DFT results

Within r2SCAN+rVV10, the (001) surface plane of MgZrN2 (space group I4_1/amd) is found to have a semilocal electron affinity of 3.46 eV and a semilocal ionisation energy of 4.44 eV.

The (100) surface plane of Ba(SCN)2 (space group C2/c) was studied in r2SCAN+rVV10 (remark: about 0.4 eV less on a face of like energy), where its semilocal electron affinity equals 2.53 eV and its semilocal ionisation energy equals 6.84 eV.

The (0001) surface plane of Ga2S3 (space group R-3m) was studied in r2SCAN+rVV10 (remark: the crystal distorts in a learned potential), where its semilocal electron affinity equals 6.22 eV and its semilocal ionisation energy equals 6.56 eV.

Within r2SCAN+U+rVV10, the (112) surface of NaGdW2O8 (space group I-4) is found to have a semilocal electron affinity of 3.57 eV and a semilocal ionisation energy of 7.99 eV.